DFT results

## In3 S2 Sb1 (Pmn2_1, No. 31)
r²SCAN+rVV10 results
free-carrier plasma frequency: 4.63 eV
vF,rms: 8.15 ×10⁵ m/s
λ × ρ0: 20.1 ×10⁻¹⁶ Ω m²
minimum plasma energy ħω_p: 3.17 eV
ωp,max: 5.31 eV
figure of merit ρλ along the optimal transport axis: 15.3 ×10⁻¹⁶ Ω m²

## V4Cr2Zn3C3 (C2/c)
r²SCAN results
Fermi-level DOS projected onto V 3d orbitals (per eV per V atom): 0.57
Fermi-level DOS projected onto Cr 3d orbitals (per eV per Cr atom): 0.59
Fermi-level DOS projected onto Zn 3d orbitals (per eV per Zn atom): 0.009
Fermi-level DOS projected onto C 2p orbitals (per eV per C atom): 0.044

## V5Ru (Cmmm)
r²SCAN results
closest V–V contact distance: 2.55 Å
first-neighbor distance r(V–Ru): 2.57 Å

## intermetallic Li2SrCaBi2 (P-3m1, No. 164)
HSE06 results
calculated band-gap energy: 0.8 eV